* gas-phase reaction GeH3Me → GeH2 + CH4: r2SCAN-D4//PBE0-D3(BJ) (remark: not checked against measurements) molar enthalpy of reaction, Δ_rH_m, at 298 K 144.2 kJ/mol
* gas-phase reaction AsBr3 + NH3 → AsBr2(NH2) + HBr: ωB97M(2)//PBE0-D3(BJ) (remark: not checked against measurements) molar enthalpy of reaction, Δ_rH_m, at 298 K 44.1 kJ/mol
* addition MoO2F2(g) + SiH4(g) → MoO(SiH3)(OH)F2(g): PW6B95-D3(BJ)//ωB97X-D3(BJ) (remark: not checked against measurements) H(products) − H(reactants) at 298 K 42.2 kJ/mol
* the gas-phase reaction CH3CCN(CH3)CH3 → CH3N(CH3)CCCH2 + H: ωB97M(2)//PBE0-D3(BJ) (remark: not checked against measurements) 298 K enthalpy of reaction 369.9 kJ/mol
* gas-phase reaction Zn(NEt2)2 + HF → ZnF(NEt2) + HNEt2: ωB97M(2)//PBE0-D3(BJ) (remark: not checked against measurements) molar enthalpy of reaction, Δ_rH_m, at 298 K -46.9 kJ/mol
* the gas-phase reaction Hacac → CH3CCC(CH3)O + H2O, Hacac: acetylacetone (enol): ωB97M-V//PBE0-D3(BJ) (remark: not checked against measurements) 298 K enthalpy of reaction 183.9 kJ/mol
* gas-phase reaction SiH3OH → SiHOH + H2: ωB97M-V//PBE0-D3(BJ) (remark: not checked against measurements) 298 K enthalpy of reaction 179.7 kJ/mol
* gas-phase ligand exchange Ru(EtCp)(dmpd) + Al(CH3)3 → Ru(dmpd)(CH3) + Al(EtCp)(CH3)2, dmpd: 2,4-dimethylpentadienyl: PW6B95-D3(BJ)//ωB97X-D3(BJ) (remark: not checked against measurements) H(products) − H(reactants) at 298 K 232.4 kJ/mol
* vapor-phase conversion of SiF4 and BH3 into SiHF3 and BH2F by exchange of ligands: PW6B95-D3(BJ)//ωB97X-D3(BJ) (remark: not checked against measurements) H(products) − H(reactants) at 298 K -11.3 kJ/mol
* gas-phase reaction SiCl3OCH(CH2N(CH3)2)(CH3) → SiCl3OC(CH2)(CH3) + HN(CH3)2: ωB97M-V//PBE0-D3(BJ) (remark: not checked against measurements) 298 K enthalpy of reaction 82.3 kJ/mol
* gas-phase reaction Ru(acac)2(cod) + H2 → RuH(acac)(cod) + Hacac, acac: acetylacetonato, cod: 1,5-cyclooctadiene: PBE0-D3(BJ) (remark: not checked against measurements) molar enthalpy of reaction, Δ_rH_m, at 298 K 50.2 kJ/mol, reaction entropy at a temperature of 298 K and a pressure of 1 bar 102 J/(mol K)
* gas-phase reaction PhMe → cyclo[C(CH2)CHCHCHCHCH] + H: RPBE//PBE0-D3(BJ) 298 K enthalpy of reaction 346.6 kJ/mol
* gas-phase reaction SiI3OC(CH3)(CHC(CH3)(O)) → CH3CCC(CH3)O + SiI3OH: rev-vdW-DF2//PBE0-D3(BJ) (remark: not checked against measurements) 298 K enthalpy of reaction 157.3 kJ/mol
* gas-phase silylation Ir(Me-amd)(CO)2 + SiH4 → Ir(SiH3)(CO)2 + HMe-amd, HMe-amd: N,N'-dimethylacetamidine, Me-amd: N,N'-dimethylacetamidinate: PW6B95-D3(BJ)//ωB97X-D3(BJ) (remark: not checked against measurements) H(products) − H(reactants) at 298 K 107.1 kJ/mol
* gas-phase reaction BiH2(NMe2) → BiH + HNMe2: PBE0-D3(BJ) (remark: not checked against measurements; spin-orbit coupling is treated only roughly) molar enthalpy of reaction, Δ_rH_m, at 298 K -18.3 kJ/mol, reaction entropy at a temperature of 298 K and a pressure of 1 bar 132 J/(mol K)
* gas-phase reaction SnCl4 + HI → SnCl3I + HCl: CCSD(T)//ωB97X-D3(BJ) H(products) − H(reactants) at 298 K -24.5 kJ/mol